- Nb₂CoIr (Pmn2₁, No. 31), (010) in-plane biaxial strain of -1.5%: r²SCAN longest Ir–neighbour distance in the first coordination sphere 3.642 Å, strain along the (010) plane normal 3.974 %
- Sc2IrCoGa4 (Amm2), +1% biaxial strain in the (001) plane: r²SCAN longest Ir–neighbour distance in the first coordination sphere 2.894 Å, strain along the (001) plane normal -0.835 %
- IrF₄ (Fdd2, No. 43), 7.5 GPa: r²SCAN longest Ir–neighbour distance in the first coordination sphere 1.983 Å, volumetric strain -11.33 %
- K2BaIrO5 (Immm), +0.5% biaxial strain in the (001) plane: r²SCAN longest Ir–neighbour distance in the first coordination sphere 1.948 Å, strain along the (001) plane normal -0.255 %
- Fe₃Ir₃Co₈ (Cmmm, No. 65), +1.5% strain applied along the [010] axis: GGA-PBEsol longest Ir–neighbour distance in the first coordination sphere 2.643 Å, average lateral strain -0.436 %
- IrPtCo₆Si₄ (Pm, No. 6), (001) in-plane biaxial strain of +0.5%: GGA-PBEsol longest Ir–neighbour distance in the first coordination sphere 2.716 Å, strain along the (001) plane normal -0.524 %
- Nb₂Ru₃IrCo₂ (Pmm2, No. 25), 15 GPa: r²SCAN longest Ir–neighbour distance in the first coordination sphere 2.723 Å, volumetric strain -4.630 %
- Ir7Al3 (C2/m), -1% biaxial strain in the (010) plane: r²SCAN longest Ir–neighbour distance in the first coordination sphere 3.033 Å, strain along the (010) plane normal 0.937 %
- IrRhSi₂ (P2₁/m, No. 11), (010) in-plane biaxial strain of +0.5%: r²SCAN longest Ir–neighbour distance in the first coordination sphere 3.133 Å, strain along the (010) plane normal -0.765 %
- IrB₂ (Pmmn, No. 59), 10 GPa: r²SCAN longest Ir–neighbour distance in the first coordination sphere 2.236 Å, volumetric strain -3.244 %
- Sc₃Mn₂IrSnGe₂ (Amm2, No. 38): GGA-PBEsol longest Ir–neighbour distance in the first coordination sphere 2.832 Å
- Sr2IrRhZn4 (Amm2): r²SCAN longest Ir–neighbour distance in the first coordination sphere 2.552 Å